{"formula": "Fm-3m Pt(110) on C2/c Lu2SiO5(11-1)", "xc": "r²SCAN+rVV10 with HSE06 band edges", "remark": "this method failed a lab check: a barrier's change between two metals on one substrate", "Schottky barrier to the conduction band [eV]": 3.39, "Schottky barrier to the valence band [eV]": 3.13}
{"formula": "AlF3(10−10) with a Ni(111) overlayer", "xc": "r²SCAN+rVV10 with HSE06 band edges", "Schottky barrier to the conduction band [eV]": 2.80}
{"formula": "cubic LaPb3(100)/tetragonal Ba2ZrO4(001)", "xc": "r²SCAN+rVV10 with HSE06 band edges", "remark": "this method failed a lab check: a barrier's change between two metals on one substrate", "Schottky barrier to the conduction band [eV]": 0.74, "Schottky barrier to the valence band [eV]": 3.87}
{"formula": "interstitial O at the sevenfold CoSi2(001)/Si(001) interface", "case": "1.69×10¹⁴ per cm²", "xc": "hybrid DFT (HSE06)", "remark": "another sort of site lies lower; a lone dopant may differ; an idealized interface; the same calculation in r2SCAN failed its lab check", "barrier height for electrons (Φ_B,n) [eV]": 0.72, "barrier height for hole injection from the contact [eV]": 0.43}
{"formula": "Nb5Si3 on Si(001)", "xc": "r²SCAN with HSE06 band edges", "remark": "this method failed its lab check", "Schottky barrier to the conduction band [eV]": 0.42, "Schottky barrier to the valence band [eV]": 0.70}
{"formula": "substitutional Zn on the Ga site at the Pt(001)/GaN(0001) interface", "case": "1.42×10¹⁴ per cm²", "xc": "DFT (r2SCAN)", "remark": "the cell has a built-in field; a lone dopant may differ; an idealized interface; this method failed its lab check on Si and Ge", "barrier height for electrons (Φ_B,n) [eV]": 1.74, "barrier height for hole injection from the contact [eV]": 0.61}
{"formula": "hexagonal Pt2Ge(10-10)/rhombohedral SrZrN2(10-14)", "xc": "r²SCAN+rVV10 with HSE06 band edges", "remark": "this method failed a lab check: a barrier's change between two metals on one substrate", "Schottky barrier to the conduction band [eV]": 0.12, "Schottky barrier to the valence band [eV]": 1.03}
{"formula": "LaPO4(010) with a Ni(111) overlayer", "xc": "r²SCAN+rVV10 with HSE06 band edges", "Schottky barrier to the conduction band [eV]": 3.53}